Calculated properties

Compound & Method & Result \\
\hline
cubic SrF2 (110)/monoclinic Ga2O3 (100) heterojunction & r²SCAN+rVV10 with HSE06 band edges & valence band offset (SrF2 relative to Ga2O3) -2.08 eV; conduction band offset (SrF2 relative to Ga2O3) 2.82 eV \\
orthorhombic Si2N2O (110)/rhombohedral AlF3 (01-12) heterojunction & r²SCAN+rVV10 with HSE06 band edges & valence band offset (Si2N2O relative to AlF3) 7.98 eV; conduction band offset (Si2N2O relative to AlF3) 3.88 eV \\
rhombohedral Ga2O3 (01-12)/trigonal GaPO4 (10-10) heterojunction, lattice match 2 & r²SCAN+rVV10 with HSE06 band edges & valence band offset (Ga2O3 relative to GaPO4) 2.60 eV; conduction band offset (Ga2O3 relative to GaPO4) 0.520 eV \\
P4/nmm CaHCl(001) on I-42d CuGaSe2(101), fit 2 & r²SCAN+rVV10 with HSE06 band edges & valence band offset (CaHCl relative to CuGaSe2) -1.63 eV; conduction band offset (CaHCl relative to CuGaSe2) 1.93 eV \\
rhombohedral Al2O3 (0001)/cubic Na2S (111) heterojunction & r²SCAN+rVV10 with HSE06 band edges & valence band offset (Al2O3 relative to Na2S) 0.186 eV; conduction band offset (Al2O3 relative to Na2S) 4.80 eV \\
trigonal HfSe2 (0001)/cubic CaF2 (111) heterojunction & r²SCAN+rVV10 with HSE06 band edges & valence band offset (HfSe2 relative to CaF2) 3.31 eV; conduction band offset (HfSe2 relative to CaF2) -5.18 eV \\
F-43m BeSe(110) on Fm-3m Rb2TeCl6(110) & r²SCAN+rVV10 with HSE06 band edges & valence band offset (BeSe relative to Rb2TeCl6) 1.97 eV; conduction band offset (BeSe relative to Rb2TeCl6) 2.23 eV \\
tetragonal BaTe3 (101)/tetragonal SrS2 (100) heterojunction & r²SCAN+rVV10 with HSE06 band edges & valence band offset (BaTe3 relative to SrS2) -0.170 eV; conduction band offset (BaTe3 relative to SrS2) -1.16 eV \\